- FeCdC2O6 (R-3), ferromagnetic configuration: PBEsol net magnetization 0.40 Bohr magnetons per atom
- Al2Cu4NiTi (Pmmm), under biaxial strain of -2% in the (010) plane: r²SCAN volume per atom 12.5 Å3/atom
- ZrCdN2 (I41/amd): PET-MAD-S 1.6 (machine-learned potential) volume per atom 13.0 Å3/atom
- PdYP (P-6m2): HSE06 volume per atom 18.7 Å3/atom
- CuPt5 (Cmmm): SevenNet-l3i5 (machine-learned potential) arithmetic mean of the Voigt and Reuss shear moduli 62.11 GPa, isotropic Young's modulus in the Voigt–Reuss–Hill (VRH) scheme 170.4 GPa, polycrystalline Poisson's ratio ν (Hill average) 0.372, longitudinal sound speed in the polycrystalline material 4.000 km s⁻¹, isotropic aggregate VS 1.808 km s⁻¹, θD from elastic constants 245.4 K
- Pt8NbTa (Cmmm): r²SCAN ρ 19.43 g/cm³, mean nearest-neighbour (NN) spacing 2.782 Å, unit cell dimension a 3.949 Å, lattice parameter b 20.12 Å, cell parameter along the c axis 3.947 Å, average of the 12 shortest interatomic distances from the Nb site 2.782 Å
- K2UO4 (I4/mmm), +3% biaxial strain in the (100) plane, other dimensions held: HSE06 calculated band-gap energy 3.90 eV
- BiCuCa (Pnma): PBEsol bulk modulus B 55 GPa
- Ni2Au2Co (I4mm), in the unit cell of CoPd2Ni2: PBEsol+DMFT largest local d moment surviving at long times in the paramagnet 1.251 μ_B, maximum equal-time d-shell moment 1.708 μ_B, mass enhancement factor 3.084
- Cu2Cr4CN (Pmm2): PBEsol+DMFT largest local d moment surviving at long times in the paramagnet 0.856 μ_B, maximum equal-time d-shell moment 2.251 μ_B, mass enhancement factor 1.594
- Mo4Se6TeS (P1): rev-vdW-DF2 calculated band-gap energy 0.00 eV
- Sr2RuAuZn6 (C2/m): r²SCAN average of the 6 shortest interatomic distances from the Au site 2.479 Å
- TaF5 (P4/n): HSE06+D3 calculated band-gap energy 7.51 eV
- Bi2NiRuTi2 (I-42d): r2SCAN+SOC reciprocal of the direction-averaged inverse hole effective mass 0.704 m0
- TlRhRuTi (F-43m): MS1 ΔEf -0.36 eV/atom
- Ag2Cs3I (P4/mmm), [100] axis strained uniaxially by +1.5%: MACE-MPA-0 (machine-learned potential) strain energy Es 0.537 meV/atom, uniaxial stress (+ tensile, − compressive) 0.240 GPa
- MoW2Se6 (P-6m2), under 2 GPa pressure: r2SCAN+D3(BJ) unit cell dimension a 3.278 Å, cell parameter along the c axis 19.61 Å, ρ 8.532 g/cm³, mean nearest-neighbour (NN) spacing 2.521 Å, d_min(Mo–first shell) 2.517 Å, longest Mo–neighbour distance in the first coordination sphere 2.517 Å
- WNb10 (C2/m): GFN1-xTB (tight binding) volume per atom 18.8 Å3/atom
- FeCl2F6 (R-3), at 4.5 GPa: SCAN+rVV10 average DOS within approximately ±0.2 eV of the Fermi level 0.563 states/eV per atom, near-EF spin polarization 99.98 %, maximum local spin moment 2.321 μ_B
- NiSmSi (I41md): HSE06 average DOS within approximately ±0.2 eV of the Fermi level 0.538 states/eV per atom, near-EF spin polarization 16.63 %, maximum local spin moment 5.114 μ_B
- Tl5Ir2 (C2/c): PBEsol lowest zone-center optical phonon frequency (negative if imaginary) 28.30 cm-1
- Ni12Co3Mn (P4/mmm): HISS net magnetization 1.18 Bohr magnetons per atom
- HgPbSe (P4/nmm): PET-OMat-S (machine-learned potential) lowest zone-center optical phonon frequency (negative if imaginary) 13.43 cm-1
- Tl5CoFe4 (P4/mmm): PBEsol average DOS within approximately ±0.2 eV of the Fermi level 1.110 states/eV per atom, near-EF spin polarization -68.65 %, maximum local spin moment 2.438 μ_B, MAE density (easy axis if positive) -0.477 MJ/m³, orbital magnetic moment of the most magnetic element 0.127 μ_B